Computed values

Calculations on the (100) surface of AgSbS [Pnma] (12.3 Å film) with DFT-LDA (remark: doubtful: it includes the strain energy of another functional's geometry) yield a surface energy of 0.41 J/m².
With DFT-LDA, we obtain for SnSi3 [P3m1] a density of states within about 0.4 eV of the Fermi level of 0.119 states/eV per atom.
Calculations on the (11-20) face of ZrCo2P2 [P-3m1] (slab thickness = 5.4 Å) with MS-PBEl yield a work function of 4.16 eV.
With HISS, we obtain for an atomically thin sheet of Zr3Ti2S10 [C2/m] (2 layers thick) (remark: doubtful) a mean electron mass of 0.62 electron masses.
Calculations on BaRhB [P4/nmm] with hybrid DFT (HSE06) yield a density of states within about 0.4 eV of the Fermi level of 0.406 states/eV per atom.
Calculations on a neutral S vacancy (site 3 of 4) in VMo2TaS8 [Imm2] (24-atom cell) with r2SCAN+D3(BJ) yield a density of states within about 0.4 eV of the Fermi level of 0.233 states/eV per atom, a spin polarisation near the Fermi level of -33.64 %, a net spin moment of the cell of 3.714 μB and a largest spin moment on one atom of 1.236 μB.
Calculations on the (110) face of AuAgSb [F-43m] (slab thickness = 9.1 Å) with MGGAC (remark: doubtful) yield a work function of 4.96 eV.
Calculations on the (100) face of Au4In2SnSb [I4/mmm] (slab thickness = 8.4 Å) with HISS (remark: doubtful: it includes the strain energy of another functional's geometry) yield a surface energy of 0.40 J/m².
With SCAN+rVV10, we obtain for the (11-20) surface of BaPd2Au [R-3m] (9.2 Å film) a density of states within about 0.2 eV of the Fermi level of 0.385 states/eV per atom.
Calculations on a neutral O interstitial (O_{i}) in Ca2Ir4NiP3 [P-4m2] (relative to the pure elements, supercell of 30 atoms) with hybrid DFT (HSE06) (remark: doubtful: it includes the strain energy of another functional's geometry) yield a defect formation energy of -0.43 eV.
Calculations on the (010) face of Al2BAs3 [Imm2] (slab thickness = 22.8 Å) with HSE12 (remark: doubtful: it includes the strain energy of another functional's geometry) yield a surface energy of 1.08 J/m².
Calculations on Ni9SiSb2 [P4/mmm] with DFT (r2SCAN) yield a density of states within about 0.4 eV of the Fermi level of 0.681 states/eV per atom.